Calculated properties

## Ge(100)-(2×1), with one H on each dimer atom, reaction Ge-H* + ZnEt2 → Ge-ZnEt* + C2H6 (ligand exchange on a hydrogen-ended surface), 1.28 nm² cell
r2SCAN+rVV10 results
remark: not checked against measurements
E_ads of the unreacted molecule (negative = bound): -0.58 eV
ΔE_rxn from the separated reactants to the separated products: -1.29 eV
energy of the adsorbed products relative to the separated reactants, before desorption: -1.53 eV
desorption energy of the gas-phase product: 0.24 eV

## clean silicon (001) surface with a 2×1 reconstruction, reaction Ga(C2H5)3(g) → Ga(C2H5)2* + C2H5* (dissociative adsorption; the two halves go to facing atoms of two dimer rows) at whichever two nearby dimer atoms give the lowest path (bare Si and bare Si), 2.36 nm² surface cell
r2SCAN+rVV10 results
remark: not checked against measurements
E_ads of the unreacted molecule (negative = bound): -1.19 eV
reaction energy for the lowest-energy site found, from separated reactants to product: -3.28 eV

## H-covered 4H-SiC(000-1) with bilayer steps, apart from the reacting sites, reaction SiHCl3(g) → SiCl3* + H* (dissociative adsorption; SiCl3 goes to the C atom and H to the Si atom) at an atom of a step's edge and a top atom bonded to it (bare Si and bare C), 2.62 nm² surface cell
ωB97M-V//r2SCAN+rVV10 results
remark: not checked against measurements
E_ads of the unreacted molecule (negative = bound): -0.63 eV
reaction energy relative to the separated reactants: -3.42 eV

## α-cristobalite SiO2(101) with a surface F concentration of 4.9 × 10¹⁴ atoms/cm², etch step (*O)2SiF2 + COF2(g) → (*O)SiF3 + *OCOF (COF2 breaking the Si-O back bond; once the site has reacted with 1 HF), 1.63 nm² surface cell
HSE06-D3(BJ)//r2SCAN+rVV10 results
remark: not checked against measurements
adsorption energy ΔE_ads of the unreacted species (more negative = more strongly bound): -0.21 eV
reaction energy from separated reactants to product: -0.05 eV
energy of reaction from isolated reactants to product at the most favorable site sampled: -0.28 eV

## ZnF2(110) surface, ligand transfer F* + AlCl(CH3)2 → CH3* + AlFCl(CH3), which hands CH3 to a top Zn atom (originally bonded to 5 F), 1.65 nm² surface cell
ωB97M-V//r2SCAN+rVV10 results
remark: not checked against measurements
adsorption energy E_ads prior to reaction, with negative values for exothermic adsorption: -2.13 eV
ΔE_rxn (separated reactants → separated products): 0.37 eV
ΔE from separated reactants to adsorbed products, prior to desorption: -2.08 eV
desorption energy of the volatile product: 2.45 eV
overall reaction energy for the lowest-energy surface structure found, separated reactants to separated products: 0.16 eV

## clean c(4×4)α-reconstructed GaAs(001) surface, reaction AsH3(g) → AsH2* + H* (dissociative adsorption; AsH2 goes to the Ga atom and H to the As atom) at the two atoms of one dimer (bare Ga and bare As), middle dimer of the dimer group, 1.28 nm² slab cell
HSE06-D3(BJ)//r2SCAN+rVV10 results
remark: not checked against measurements
E_ads of the unreacted molecule (negative = bound): -0.80 eV
reaction energy relative to the separated reactants: -0.80 eV

## bare monoclinic ZrO2(-111), ligand transfer O* + Hacnac → O-H* + acnac* (acnac = 4-iminopent-2-en-2-olate), which hands acnac to a top Zr atom (originally bonded to 6 O), 1.33 nm² cell
rev-vdW-DF2//r2SCAN+rVV10 results
remark: not checked against measurements
adsorption energy E_ads prior to reaction, with negative values for exothermic adsorption: -1.80 eV
reaction energy from the separated reactants to the product: -1.71 eV
reaction energy (from the separated reactants to the product, in the surface's lowest form found): -1.97 eV

## Si0.5Ge0.5(100)-(2×1) surface, each dimer atom capped by one F, etch step (*Ge)2SiF2 + F2(g) → (*Ge)SiF3 + *GeF (F2 breaking the Si-Ge back bond; once the site has reacted with 1 F2), Si site with initial d(Si–F) = 1.58, 1.59 Å and d(Si–Ge) = 2.37, 2.37 Å, 1.22 nm² supercell
HSE06-D3(BJ)//r2SCAN+rVV10 results
remark: not checked against measurements; one random arrangement of the alloy
adsorption energy E_ads prior to reaction, with negative values for exothermic adsorption: -0.05 eV
reaction energy from the separated reactants to the product: -6.71 eV
energy of reaction at the most stable site found, referenced to the separated reactants: -6.89 eV

## GaN(0001) with H background coverage around the reaction site, reaction InCH3(g) + NH2* → NH(InH(CH3))* (insertion in a surface bond) at a surface Ga atom, H coverage of 3/4 monolayer, adjacent Ga-H group, surface supercell of 1.05 nm²
HSE06-D3(BJ)//r2SCAN+rVV10 results
remark: not checked against measurements; the surface rearranged as it relaxed
E_ads of the unreacted molecule (negative = bound): -2.81 eV
reaction energy relative to the separated reactants: -1.51 eV

## hydrogen-covered Si0.25Ge0.75 (001) surface with 2×1 periodicity, apart from the reaction site, with in-plane lattice constrained to silicon (ε = −3.0%), reaction SiHCl3(g) → SiHCl2* + Cl* (dissociative adsorption) at the two atoms of one dimer (bare Si and bare Si), 2.36 nm² surface cell
HSE06-D3(BJ)//r2SCAN+rVV10 with a ωB97M-V cluster correction results
remark: not checked against measurements; one random arrangement of the alloy
E_ads of the unreacted molecule (negative = bound): -0.55 eV
reaction energy relative to the separated reactants: -2.54 eV

## bare a-HfO2, ligand transfer O* + SOCl2 → O-SOCl* + Cl*, which hands Cl to a top Hf atom (originally bonded to 5 O), 1.19 nm² surface cell
HSE06-D3(BJ)//r2SCAN+rVV10 results
remark: not checked against measurements; one patch of a glass that a learned potential made
adsorption energy E_ads prior to reaction, with negative values for exothermic adsorption: -1.06 eV
reaction energy from the separated reactants to the product: -3.81 eV

## (01-12) surface of α-AlF3 at its hexacoordinate site, ligand transfer F* + GeCl4 → Cl* + GeFCl3, which hands Cl to a top Al atom (originally bonded to 6 F), 1.92 nm² surface cell
ωB97M-V//r2SCAN+rVV10 results
remark: not checked against measurements
adsorption energy E_ads prior to reaction, with negative values for exothermic adsorption: -0.71 eV
ΔE_rxn (separated reactants → separated products): 0.41 eV
ΔE from separated reactants to adsorbed products, prior to desorption: -0.97 eV
desorption energy of the volatile product: 1.37 eV

## β-Si3N4(0001) with 6.0 NH2 and 6.0 NH per nm², etch step (*N)2(*NH)Si(NH2) + HF(g) → (*N)2(*NH)SiF + NH3(g) (HF replacing NH2, with a neighbouring group of the surface as the proton's relay), 1.50 nm² cell
r2SCAN+rVV10 results
remark: not checked against measurements
adsorption energy E_ads prior to reaction, with negative values for exothermic adsorption: -0.80 eV
ΔE_rxn (separated reactants → separated products): -1.02 eV
ΔE from separated reactants to adsorbed products, prior to desorption: -1.43 eV
desorption energy of the volatile product: 0.41 eV

## clean Si(001)-2×1, with one Sb atom just under the site, reaction Si2H6(g) → Si2H5* + H* (dissociative adsorption) at the two atoms of one dimer (bare Si and bare Si), 2.36 nm² cell
r2SCAN+rVV10 results
remark: not checked against measurements; its electronic state is in doubt
E_ads of the unreacted molecule (negative = bound): -0.59 eV

## AlN(0001):H, reaction NH3(g) + H* → NH2* + H2(g) (exchange with a surface group; the molecule's H atom bonds to the surface group's H atom, and the rest of the molecule stays on the surface) at a surface Al atom, 75% H coverage of the top-layer atoms, lateral cell area 1.00 nm²
ωB97M-V//r2SCAN+rVV10 results
remark: not checked against measurements
E_ads of the unreacted molecule (negative = bound): -2.73 eV
ΔE_rxn from the separated reactants to the separated products: -1.50 eV
energy of the adsorbed products relative to the separated reactants, before desorption: -1.90 eV
desorption energy of the gas-phase product: 0.40 eV

## (110)-oriented rutile TiO2 with a bare surface, etch step CH2F2(g) → CH2F (on 1 O and 1 Ti) + F (on 1 Ti) (CH2F2 breaking its C-F bond), 1.15 nm² surface cell
RPBE//r2SCAN+rVV10 results
remark: not checked against measurements; sensitive to the slab's thickness
adsorption energy E_ads prior to reaction, with negative values for exothermic adsorption: 0.14 eV
reaction energy from the separated reactants to the product: -0.87 eV